Zr2Mo in Cmcm by r2SCAN meta-GGA → electrons per atom (filled shells, Zr 4d) 3.0, band centre from the Fermi level (filled shells, Zr 4d) -1.51 eV, electrons per atom (filled shells, Mo 4d) 5.4, band centre from the Fermi level (filled shells, Mo 4d) -1.46 eV
In₇Sn₅Bi in #8 by r2SCAN meta-GGA → electrons per atom (filled shells, Sn 5p) 2.4, band centre from the Fermi level (filled shells, Sn 5p) -2.93 eV, electrons per atom (filled shells, Bi 6s) 1.8, band centre from the Fermi level (filled shells, Bi 6s) -10.81 eV, electrons per atom (filled shells, Bi 6p) 3.1, band centre from the Fermi level (filled shells, Bi 6p) -2.61 eV